ScAu2AgGa2 in P-3m1 | PET-OMAD-S (machine-learned potential) | incompressibility 106 GPa
Cd2Sc3Ag in P4/mmm | DFT-r2SCAN | incompressibility 78 GPa
RbNaPb2Sb2 in Cm | DFT-PBEsol | incompressibility 21 GPa
AgCuGa2Te3Se in P1 | DFT-PBEsol | incompressibility 55 GPa
HfZr5C4 in C2/m | DFT-PBEsol | incompressibility 168 GPa
Ca2Pd6Ga in C2/m | DFT-r2SCAN | incompressibility 109 GPa
Mn9Si2Ge in P-3m1 | DFT-PBEsol | incompressibility 232 GPa
GeSbSe in C2/m | MACE-MPA-0+D3(BJ) (machine-learned potential) | incompressibility 33 GPa
Ca2CuGe2 in C2/m | DFT-r2SCAN | incompressibility 60 GPa
Mg10SeSTe8 in C222 | PET-OMat-S+D3(BJ) (machine-learned potential) | incompressibility 40 GPa
Ti5As2S in Pbam | PET-MAD-S 1.6 (machine-learned potential) | incompressibility 137 GPa
Hf3Ti5Zn2 in Amm2 | PET-MAD-S 1.6 (machine-learned potential) | incompressibility 97 GPa
SrAu2SnSe2S2 in C2 | PET-MAD-S 1.6 (machine-learned potential) (remark: doubtful: it relaxed to a cell whose proportions differ from the given one's by over 8%) | incompressibility 23 GPa
KRuO3 in R-3m | PET-OMat-S (machine-learned potential) | incompressibility 61 GPa
ZrVAg in P4/nmm | DFT-PBEsol | incompressibility 126 GPa
SrBi2TiO6 in R3 | SevenNet-l3i5 (machine-learned potential) | incompressibility 72 GPa
BaSnCuSe3 in P2_1/m | MACE-MPA-0 (machine-learned potential) | incompressibility 32 GPa
Y5ScSiSe3S2 in Cm | PET-MAD-S 1.6 (machine-learned potential) | incompressibility 76 GPa
In5CP4 in I4/m | PET-OMAD-S (machine-learned potential) | incompressibility 82 GPa
Na5HCl4 in I4/mmm | SevenNet-l3i5 (machine-learned potential) | incompressibility 23 GPa
Ta7Mo in R-3m | EAM (force field) | incompressibility 200 GPa
ZrTiTa12W2 in Fm-3 | EAM (force field) | incompressibility 162 GPa
Zr2VCo2Cu in C2/m | HSE12s | incompressibility 156 GPa
HfCrAs in P-62m | MACE-MPA-0 (machine-learned potential) (remark: doubtful: it relaxed to a cell whose proportions differ from the given one's by over 8%) | incompressibility 160 GPa